Calculated properties

| Compound | Space group | Case | Method | Remark | Result | observed |
|---|---|---|---|---|---|---|
| orthorhombic Fe5 Ga1 Ge1 Mn1 | Amm2 | - | DFT (PBEsol) | - | mass per unit volume 8.653 g/cm3; average nearest-neighbor distance 2.462 Å; unit cell dimension a 4.095 Å; unit cell dimension b 5.079 Å; lattice parameter c 8.794 Å; mean nearest-neighbour (NN) distance of manganese for a coordination number of 12 2.523 Å | - |
| RuPt | P4/mmm | (110) surface, 5.7 Å film | r2SCAN meta-GGA | - | average nearest-neighbor distance 2.661 Å; film thickness measured between the outermost atomic centers 3.722 Å; smallest interatomic separation 2.648 Å | - |
| orthorhombic Al2 Au1 Ga1 La1(100) | Imm2 | film thickness 4.3 Å | HSE06 hybrid DFT | doubtful: it includes the strain energy of another functional's geometry | specific surface energy 1.22 J/m² | - |
| triclinic Ag1 P1 Rb2 S4(100) | P-1 | film thickness 11.5 Å | rev-vdW-DF2 | - | VBM depth below vacuum 4.29 eV | - |
| orthorhombic Ca2 S4 Si1(010) | Fddd | film thickness 11.9 Å | r²SCAN+D3(BJ)-ATM | - | calculated energy gap 3.08 eV | - |
| cubic Cu4 Pd1 Yb1 | F-43m | Ca_Yb, 1 in every 4 substituted | HSE06 hybrid DFT | - | DOS near E_F (about ±0.4 eV) 0.264 states/eV per atom | - |
| tetragonal Mo1 Nb1 V2(110) | P4/mmm | film thickness 4.3 Å | HSE12 | - | vacuum work function 4.52 eV | - |
| monoclinic Hg2 Mo2 O7 | P2/c | vanadium incorporated on the molybdenum sublattice, 1 in every 8 substituted | DFT (PBEsol) | doubtful: this method may have relaxed the cell to another structure than the given one | calculated largest spacing between adjacent energy levels near the Fermi level 1.757 eV | - |
| α-Ta2C | - | Sn_Ta, 1 in every 18 substituted | r²SCAN+SOC | - | energy of substitution 3.72 eV | - |
| Ba2IrO3 | Immm | (010) surface, 8.0 Å film | DFT (PBEsol) | - | vacuum work function 2.30 eV | - |
| triclinic Ca1 Ge2 O5 | P-1 | Ti_Ge (site 2 of 3), 1 in every 12 substituted | r2SCAN meta-GGA | - | calculated largest spacing between adjacent energy levels near the Fermi level 3.427 eV; calculated energy of the lowest unoccupied state relative to the highest occupied state 3.427 eV | - |
| tetragonal Au2 Cu1(001) | I4/mmm | film thickness 21.9 Å | r²SCAN+SOC | - | DOS near E_F (about ±0.2 eV) 0.264 states/eV per atom | - |
| monoclinic Ba1 O6 Sr2 Zn3 | C2 | - | HSE06 hybrid DFT | - | cell volume per atom 15.8 A^3/atom | - |
| tetragonal Cd1 S4 Zn3 | P-4m2 | Sb_Zn (site 1 of 2), 1 in every 12 substituted | DFT (PBEsol) | - | net magnetic moment of the simulation cell (spin only) 0.926 μ_B; largest local magnetic moment (spin contribution) 0.246 μ_B | - |
| Au5Al | P-62m | neutral H interstitial, 36-atom cell, Au-rich | DFT (PBEsol) | - | formation energy 0.82 eV | - |
| tetragonal Pb3 Se4 Sn1 | I4/mmm | H_i^0, 32-atom cell, μ_i = μ_i(pure element) | r2SCAN meta-GGA | doubtful | formation energy 1.17 eV | - |
| NaSrRhF6 | P312 | neutral O interstitial, 27-atom cell | PBEsol+DMFT | - | maximum dynamically screened moment of a d shell in the paramagnetic state 0.262 μ_B; largest unscreened (instantaneous) d-shell local moment 1.088 μ_B | - |
| Hf2InN | R-3m | S substituting for N, 1 in 7 | rMS-RPBEl | - | DOS near E_F (about ±0.4 eV) 0.385 states/eV per atom | - |
| rhombohedral Cd1 Hg3 Se2 Te2(11-20) | R3m | film thickness 11.2 Å | DFT-LDA | - | calculated E_g^dir 0.503 eV | - |
| tetragonal Mo1 Ni1 Pd1 Pt1(110) | P4mm | film thickness 5.7 Å | HSE06 hybrid DFT | - | vacuum work function 4.82 eV | - |
| tetragonal Bi1 In2 Pd8 | P4/mmm | Bi_Pd^0 (site 1 of 3), 33-atom cell, μ_i = μ_i(pure element) | MACE-MPA-0 (machine-learned potential) | - | formation energy 0.55 eV | - |
| MoRuIrO6 | P3m1 | - | r2SCAN meta-GGA | - | unit cell dimension a 3.481 Å; lattice parameter c 8.306 Å; mass per unit volume 9.246 g/cm3; average nearest-neighbor distance 2.076 Å; smallest interatomic separation 2.036 Å | - |
| LuLi3Ag2 | C2/m | - | PET-OMAD-S (machine-learned potential) | - | Θ_D (elastic) 214.6 K | - |
| α-NiMoO4 | - | Cr_Ni (site 2 of 2), 1 in every 4 substituted | r²SCAN+rVV10 | - | calculated largest spacing between adjacent energy levels near the Fermi level 1.735 eV; calculated energy of the lowest unoccupied state relative to the highest occupied state 0.000 eV | undoped NiMoO4 (C2/m): optical gap = 2.81 eV (powder, UV-Vis diffuse reflectance) |